DFT results

| Compound | Space group | Case | Theory | Seebeck coefficient without doping at 900 K [μV/K] |
|---|---|---|---|---|
| Bi3SbS6 | R-3m | temperature: 900, bands: hse06 | Boltzmann transport at a constant relaxation time (r2SCAN's bands fitted to HSE06's, without spin-orbit coupling) | -494 |